DFT results

A neutral gallium-site vacancy (VGa) (next to 1 As, 2 P and 1 Sb) in As1 Ga8 P6 Sb1 (#38) (32-atom supercell, elemental reference states) was studied in r²SCAN+rVV10, where its defect formation energy equals 2.97 eV.
Within PET-OMat-S (machine-learned potential), a neutral lanthanum interstitial (La_i) in Ir1 La6 Te2 (#157) (27-atom supercell, elemental reference states) is found to have a defect formation energy of 2.18 eV.
Within LDA, a neutral H interstitial in CsSnGaF6 (P1) (27-atom cell, from the pure elements) (remark: doubtful: it includes the strain energy of another functional's geometry) is found to have a defect formation energy of 1.56 eV.
Within MACE-MPA-0+D3(BJ) (machine-learned potential), a neutral O vacancy (next to 2 Ti) in Sr3Ti2SnO9 (P-3m1) (30-atom cell, from the pure elements) is found to have a defect formation energy of 5.22 eV.